Calculated properties

Ta₄ZnGaC₂ (space group P6̄m2); DFT-PBEsol; lowest optical phonon at the zone centre (negative if imaginary): 57.31 cm⁻¹
Ba2Mg2Ga (space group C2/c); SevenNet-0 (machine-learned potential); lowest optical phonon at the zone centre (negative if imaginary): 45.16 cm⁻¹
MnCu2Zn6 (space group C2/m); PET-OMat-S (machine-learned potential) (remark: not the ground state); lowest optical phonon at the zone centre (negative if imaginary): 96.91 cm⁻¹
ScZnIn2 (space group Cmcm); DFT-PBEsol; lowest optical phonon at the zone centre (negative if imaginary): 58.63 cm⁻¹